Simulation summary

- 2H-SiC (P63mc), -3% uniaxial strain along [0001]: mBEEF energy relative to the unstrained cell 17.10 meV/atom, uniaxial stress, positive in tension -17.78 GPa
- Al₂BN₃ (Cc, monoclinic), (100) biaxial strain, ε = -1%: r2SCAN meta-GGA energy relative to the unstrained cell 3.369 meV/atom, mean in-plane stress, positive in tension -6.275 GPa
- MoS₄Te₄W₃ (P3m1, trigonal), -3% (0001) biaxial strain, out-of-plane dimension fixed: PET-OMAD-S+D3(BJ) (machine-learned potential) energy relative to the unstrained cell 28.54 meV/atom, mean in-plane stress, positive in tension -8.303 GPa
- 3R-MoS2 (R3m), +3% uniaxial strain along [0001], other dimensions held: GFN1-xTB (tight binding) (remark: doubtful: it relaxed to a cell whose proportions differ from the given one's by over 8%) energy relative to the unstrained cell 3.106 meV/atom, uniaxial stress, positive in tension 1.714 GPa
- ScInAl2N4 (P-4m2), +2.4% biaxial strain in the (001) plane, other dimensions held: PET-OMat-S (machine-learned potential) energy relative to the unstrained cell 15.01 meV/atom, mean in-plane stress, positive in tension 7.452 GPa
- zinc-blende CdS, [001]–[110] shear strain: +2.25%: DFT-LDA energy relative to the unstrained cell 1.043 meV/atom, shear stress 0.609 GPa
- Al₃AsInP₃ (Pmm2, orthorhombic), (001) biaxial strain, ε = +1.5%: DFT-LDA energy relative to the unstrained cell 3.490 meV/atom, mean in-plane stress, positive in tension 1.690 GPa
- Na2CaHfTe4 (P2/m), -2.4% biaxial strain in the (001) plane, other dimensions held: DFT (PBEsol) energy relative to the unstrained cell 9.036 meV/atom, mean in-plane stress, positive in tension -2.111 GPa
- wurtzite InSb, (0001) biaxial strain, ε = -4.5%: DFT (PBEsol) energy relative to the unstrained cell 43.45 meV/atom, mean in-plane stress, positive in tension -4.685 GPa
- CdIn2S4 (I-42m), +4.5% shear strain between [001] and [100]: DFT (PBEsol) energy relative to the unstrained cell 3.320 meV/atom, shear stress 0.951 GPa
- Cd₃HgS₂Se₂ (R3m, rhombohedral), (101̄0) biaxial strain, ε = +1%: DFT (PBEsol) energy relative to the unstrained cell 1.230 meV/atom, mean in-plane stress, positive in tension 0.743 GPa
- Cd₃HgS₂Te₂ (P3m1, trigonal), under uniaxial strain of +1% in the [0001] direction: DFT-LDA energy relative to the unstrained cell 0.566 meV/atom, uniaxial stress, positive in tension 0.645 GPa